DFT results

RPBE on r2SCAN geometries run on titanium disilicide (Fddd), cobalt replacing silicon (Co_Si) finished: local magnetic moment on Co = 1.13 Bohr magnetons
PBE0-D3(BJ)//ωB97X-D3(BJ) run on neutral loss of CF₃ on electron ionization of gaseous PH₂(CF₃) (products: PH₂⁺ + CF₃ + 2 e⁻) (remark: not checked against measurements) finished: thermodynamic threshold (T = 0 K) = 12.92 eV
r2SCAN-D4/SMD//B3LYP-D4 run on HF-mediated Ge–O bond breaking with H₃O⁺ participation in the oxidized-SiGe model compound GeF₃-OSiH₃ in water, 3 additional explicit water molecules, 1 M preassociated etchant, associative pathway (remark: this method missed its lab check) finished: free energy of the pre-reaction complex with respect to the isolated reactants at 25 °C = 40.0 kJ mol⁻¹, relative Gibbs energy of intermediate 1 (adduct, 25 °C, separated reactants = 0) = -6.8 kJ mol⁻¹, Gibbs free energy ΔG at 25 °C of the second transition state, in which the Ge–O bond forms and hydrogen is transferred, referenced to infinitely separated reactants = 1.8 kJ mol⁻¹, relative Gibbs energy of the adduct INT2 (25 °C, separated reactants as zero) = -23.7 kJ mol⁻¹, Gibbs energy ΔG at 25 °C of the third intermediate (an adduct) referenced to infinitely separated reactants = -25.1 kJ mol⁻¹, relative free energy of the product complex (PC) at 25 °C, with the sum of the isolated reactants set to zero = -19.1 kJ mol⁻¹
RPBE run on pseudomorphic Ti film on the bare TiC(100) surface (remark: the same calculation in r2SCAN+rVV10 missed its lab check on wetting) finished: film growth energy per atom for ML 1 with unstrained bulk metal as the reference (negative sign = wetting) = 0.17 eV, differential formation energy per atom of monolayer 2 (reference: unstrained bulk metal) = -0.32 eV, differential formation energy per atom of monolayer 3 (reference: unstrained bulk metal) = 0.17 eV, change in surface free energy from the first ML at 0 K, with the metal chemical potential set to the bulk metal = 0.28 J m⁻², mean adatom binding energy in the first ML, gas-phase atom reference (positive = bound) = 4.65 eV
LAK on r2SCAN geometries run on amorphous phase of InGaZnO₄ (3 K/ps quench), O atom (bonded to 1 In, 1 Ga and 1 Zn; 3.21 Å from the defect) at an O vacancy (charge 0; the missing O was bonded to 1 Ga and 2 Zn; nearest metals Zn at 1.5 Å, Ga at 1.7 Å, Zn at 1.9 Å, Zn at 3.2 Å and Zn at 3.5 Å) (remark: such values missed their lab check; a learned potential made the glass) finished: ¹⁷O NMR quadrupolar coupling parameter C_Q = 4.27 MHz
B2GP-PLYP-D3(BJ)//ωB97X-D3(BJ) run on gaseous Zr(NEtMe)4, name: tetrakis(ethylmethylamido)zirconium (TEMAZ) (remark: not checked against measurements) finished: VIE = 7.30 eV, AIE = 6.63 eV
B2GP-PLYP-D3(BJ)//ωB97X-D3(BJ) run on gaseous GeMe3Et, name: ethyltrimethylgermane (remark: not checked against measurements) finished: VIE = 9.59 eV, AIE = 8.50 eV
ωB97M-V//ωB97X-D3(BJ) run on the gas-phase dissociation CH2CHO⁻ → CH2=C=O + H⁻, parent molecule: vinoxy radical (remark: not checked against measurements) finished: dissociation energy (T = 0 K) = 2.50 eV
DD-RSH-CAM run on silicon, potassium substitutional (K_Si) (remark: a charge may not be stable; a further charge may be stable) finished: max. stable charge state q = 1 e
PBE0-D3(BJ) run on gas-phase reaction SiHEt3 → SiEt3 + H finished: d_reactant(Si-H), leaving ligand = 1.497 Å, Σ(Wiberg-Mayer bond orders) to the leaving ligand = 0.92, k_rel (relaxed force constant) of the bond undergoing dissociation = 266 N/m, net charge on the dissociating ligand in the undissociated reactant from Bader analysis = -0.69 e, electronic dissociation energy to frozen fragments = 390 kJ mol⁻¹
one-shot HSE06 on r2SCAN+rVV10 orbitals and geometries run on free-standing Hf₀.₅Zr₀.₅O₂ slab (parent phase: polar orthorhombic Pca21, orientation: (001), cation layers: 6), polar axis c, Hf and Zr in alternate planes, at +1.5% biaxial strain, with 1 × (OH⁻ added on the positive face and H⁺ added on the negative face) per 27 Å² cell (remark: this method missed its lab check; sensitive to the arrangement of H; the k-mesh can miss a band edge) finished: E_vac − E_VBM(bulk) at the positive polar surface = 7.64 eV, depth of the bulk valence band maximum below the vacuum level of the negative polar face = 7.29 eV
PBEsol ΔSCF on r2SCAN+rVV10 geometries run on 0.25 ML O(fcc)/Ir(111)-(2×2), C atom (in C10H10Co2O4; bonded to H, C and Co, and to Ir of the surface) of reacted dicobalt hexacarbonyl tert-butylacetylene (split into C10H10Co2O4 (on Ir), CO (on Ir and O) and CO2 (with O from the slab, with no bond to the surface)), surface concentration Γ = 0.98 nm⁻² (remark: its lab check passed, but had no case like this; other products may be lower) finished: C 1s binding energy (referenced to the Fermi level, calibrated to one measured line) = 283.29 eV
r²SCAN run on Si solute at the Cu(111)∥bcc-Ta(110) CSL interface, 0.78 nm² of interface per solute atom, supercell with 14:10 surface cells, rotation angle 10.2°, in-plane strains in Ta of 3.1% and -2.7% (remark: not checked against measurements; an idealized interface, with no sites tried inside the Ta; the conductor would break within itself first) finished: free-surface segregation energy E_seg (substitutional site in bulk Cu → Ta fracture surface, negative if bound) = -0.41 eV
HSE06 on r2SCAN+rVV10 geometries run on bilayer ZrSe₂ stacked AbC AcB with one layer rotated in plane by 180°, anion sites in capitals, lowest plane first, at a biaxial strain of -2% (remark: not checked against measurements) finished: energy of the valence band top at the Gamma point measured from the vacuum level above = -5.900 eV, proportion of the valence-band-edge state localised in layer 1 from the bottom = 78 %, proportion of the valence-band-edge state localised in layer 2 from the bottom = 22 %, energy of the conduction band bottom at M with the top-side vacuum level set to zero = -5.074 eV, fraction of the CBM state localized on layer 1 from the bottom = 0.00 %, fraction of the CBM state localized on layer 2 from the bottom = 100 %
rev-vdW-DF2 run on CHC adlayer on Al-terminated Al₃Ti(110), lateral cell area: 1.4 nm² (remark: not checked against measurements; the surface itself rearranges) finished: E_form per adsorbate (mean, 4.3 nm⁻², reference states CH₄(g), H₂(g)) = 2.84 eV, E_form per adsorbate (mean, 5.0 nm⁻², reference states CH₄(g), H₂(g)) = 2.86 eV, E_form per adsorbate (mean, 5.7 nm⁻², reference states CH₄(g), H₂(g)) = 2.94 eV, E_form per adsorbate (mean, 7.1 nm⁻², reference states CH₄(g), H₂(g)) = 3.05 eV
GGA-PBEsol run on niobium metal, antimony substitutional (Sb_Nb) (remark: this method missed its lab check) finished: relaxation volume ΔV_rel = 2.4 Å3
scalar-relativistic CCSD(T) run on an isolated pair of neutral He and Ir atoms, lowest electronic state found, relative to the separate atoms (remark: not checked against measurements; lacks spin-orbit coupling, which matters here; less sure, as one determinant describes the pair poorly) finished: energy relative to the separated atoms at R = 1.5 Å = 1.486 eV, energy relative to the separated atoms at R = 2.2 Å = 0.454 eV
transition-state theory on ωB97M(2)//PBE0-D3(BJ) run on the gas-phase reaction CdMe2 + H2O → CdMe(OH) + CH4 (remark: not checked against measurements; the barrier from the reactants' complex may be much higher) finished: log10(k′/s⁻¹), with k′ the pseudo-first-order rate constant at 100 Pa co-reactant and 200 °C = -5.8, log10(k′/s⁻¹), with k′ the pseudo-first-order rate constant at 100 Pa co-reactant and 300 °C = -4.0, log10(k′/s⁻¹), with k′ the pseudo-first-order rate constant at 100 Pa co-reactant and 400 °C = -2.8
r2SCAN+rVV10//rev-vdW-DF2 run on reaction cyclo[C(CH2CH3)CH2CH2CHCH]* → EtCpH* + H* on Si-terminated NiSi2(111), EtCpH: 1-ethylcyclopentadiene (remark: the same calculation in rev-vdW-DF2 missed its lab check; the barrier may be too low, as DFT didn't follow the whole path) finished: activation energy (Ea) relative to the adsorbed reactant state = 1.21 eV
r2SCAN+rVV10 run on hydroxylated alpha-Al₂O₃ (0001) carrying 15.3 × 10¹⁴ bridging OH/cm², band of the O-H stretch of hydrogen-bonded OH bonded to two Al (one mode per cell) at the reacting site before the step O-H* + MoF6 → O-MoF5* + HF, A_cell = 1.4 nm² finished: mean bond distance of the stretching bonds = 0.973 Å, Cartesian IFC between the bonded atoms in the bond direction = 43.7 eV/Å², d(H···O) = 2.08 Å
ωB97M-V//r2SCAN+rVV10 run on SiMeCl3 adsorbed on β-Si3N4(0001) with 6.0 NH2 and 6.0 NH per nm², intact molecule, surface coverage 0.67 nm^-2 (remark: not checked against measurements) finished: E_ads (negative for stable adsorption) = -0.47 eV
RPBE//r2SCAN+rVV10 run on amorphous SiO₂ with a surface OH concentration of 4.1 per nm², reaction O-SiH(NMe2)2* + H2O → O-SiH(NMe2)(OH)* + HNMe2 (co-reactant's ligand exchange; following O-H* + SiH(NMe2)3 → O-SiH(NMe2)2* + HNMe2; the grafted Si is bonded to one O of the surface), lateral cell area of 1.45 nm² (remark: not checked against measurements; one patch of a glass that a learned potential made; the by-product is still bonded) finished: E_rxn with the gaseous product still adsorbed, relative to the separated reactants = -0.04 eV, product desorption energy = -0.67 eV
r²SCAN run on Si segregant at the Σ3 (111)[11̄0] STGB in bcc Mo, 1 solute atom per 0.69 nm² (remark: not checked against measurements) finished: free-surface segregation energy, ΔE_seg^FS, relative to substitutional solute in bulk Mo, for the lowest-energy site on either fracture surface (negative = segregation favored) = -1.20 eV
HSE06 on r2SCAN geometries run on amorphous phase of In-Ga-Zn-O with 2:1:1 cation stoichiometry, O atom (neighbours Zn at 1.96 Å (which has 4 O), In at 2.19 Å (5 O), In at 2.20 Å (6 O), In at 2.23 Å (6 O); 2.37 Å from the defect) at interstitial H (charge 0; as H on metal; nearest metals Zn at 1.7 Å, In at 2.5 Å, Ga at 2.6 Å, In at 2.7 Å and In at 2.7 Å) (remark: a learned potential made the glass; this form is never the stable one in HSE06) finished: A_iso(¹⁷O) = -30.0 MHz, smallest-magnitude principal value of the ¹⁷O hyperfine tensor = 1.0 MHz, intermediate-magnitude principal value of the ¹⁷O hyperfine tensor = 1.0 MHz, largest-magnitude principal component of the oxygen-17 hyperfine interaction = -91.0 MHz
DD-r2SCAN run on zinc-blende SiGe, vanadium in an interstitial position, alloy with ordered site occupancy, spin-only moment 4 μ_B at charge state +1, 3 μ_B at charge state 0, higher-energy metastable configuration at charge state 0 (remark: a lower electronic state was found; from an extrapolated curve; such barriers missed their lab check, and real ones can be far lower) finished: electron capture barrier Eb (classical, CCD, initial charge state q = +1) = 0.00 eV, Marcus barrier for conduction-band electron capture by the +1 charge state = 0.00 eV
HSE run on AuGa₂ (Fm3̄m), cell and coordinates from the r²SCAN meta-GGA finished: Sharvin conductance per unit area through the (001) plane = 0.701 ×10¹⁵ S/m², Sharvin conductance per unit area through the (110) plane = 0.708 ×10¹⁵ S/m², Sharvin conductance per unit area through the (111) plane = 0.735 ×10¹⁵ S/m²
ωB97M-V/SMD//B3LYP-D4 run on third transition state in the aqueous cleavage of the Si-N bond of Si(NH2)3-NHSiH3 (a cluster model of silicon nitride) by water (helped by H2PO4⁻), 3 further explicit waters, etchant at 1 mol/L, associative path; at this point: H transfer finished: Si-N WBO (bond to leaving group) = 0.54, intrinsic atomic orbital (IAO) charge on the Si center = 1.72 e, IAO partial charge of the leaving nitrogen atom = -1.09 e
HSE run on monoclinic hafnium dioxide (P2₁/c), aluminum replacing hafnium complexed with nitrogen replacing oxygen (Al_Hf–N_O), ground-state configuration in each charge state (remark: the pair may not be bound; not checked against measurements) finished: algebraically smallest eigenvalue of Pij, the elastic dipole tensor, in the -2 charge state with EF at the valence-band edge (positive if the crystal expands) = -12.4 eV, middle eigenvalue of the elastic dipole tensor, charge state -2, EF at the valence band maximum (positive for lattice expansion) = -2.7 eV, largest eigenvalue of the defect force-dipole tensor at charge -2, with the Fermi level at the valence band edge (positive when the defect expands the lattice) = 5.2 eV
GGA-PBEsol run on B19 WIr (remark: not checked against measurements) finished: (ħω_p,a)² = 46.1 eV², square of the intraband plasma energy along the b axis = 48.6 eV², c-axis Drude plasma energy squared = 39.0 eV²
ωB97X-D3(BJ) run on gaseous CoFCl, name: chlorofluorocobalt finished: mode 1 harmonic frequency (4 modes sorted low to high) = 118 1/cm, mode 2 harmonic frequency (4 modes sorted low to high) = 122 1/cm, mode 3 harmonic frequency (4 modes sorted low to high) = 411 1/cm, mode 4 harmonic frequency (4 modes sorted low to high) = 691 1/cm
r²SCAN run on zirconium mononitride (Fm3̄m), interstitial fluorine diffusion, highest-energy TS for 3D migration, F coordination: 2 Zr + 2 N (remark: rough, from a coarse k-mesh) finished: relaxation volume ΔV_rel = 15.0 Å3
HISS run on gallium(III) nitride, missing gallium atom complexed with a missing nitrogen atom (v_Ga–v_N), spin state with total moment 1 μB for defect charge -1 and 0 μB for defect charge -2 (remark: from an extrapolated curve; such barriers missed their lab check, and real ones can be far lower) finished: hole capture barrier Eb (classical, CCD, initial charge state q = -2) = 1.00 eV